Crystal, Symmetry, Case, Method, Computed bandgap energy [eV], experimental value
Ga3AlAs4, No. 115, +2% (001) biaxial strain, PBE0+D4, 1.9, "Ga0.75Al0.25As (alloy, F-43m): band gap = 1.81 eV (film, 300 K, direct, reflectivity)"
Mo3ReS8, No. 187, at a pressure of 2 GPa, r²SCAN+rVV10, 0.0, -
Cs2SiCl2F4, No. 139, -, HSE06@PBE, 7.0, -
Ge4SSeTe2, No. 8, -, rev-vdW-DF2, 0.4, -
Al2SeS, No. 187, -, HSE06, 1.8, -
In2PAs, No. 115, -, HSE06, 0.4, -
Ti5S7Se3, No. 156, with the lattice vectors of Hf5S7Se3, PBE+D3(BJ), 0.0, -
TiWRu2, No. 123, +3% (001) biaxial strain, PW91, 0.0, -